| compound | space group | system | theory | result |
|---|---|---|---|---|
| MnPd3 | P63/mmc | - | r2SCAN | lattice constant a 5.540 Å; lattice parameter c 4.494 Å |
| Heusler ZrRu2Sn | - | Al incorporated on the Sn sublattice, 1/8 substitution | r2SCAN | lattice constant a 6.415 Å; avg. dopant–NN distance (8 neighbors) 2.737 Å; volume change per atom -0.880 % |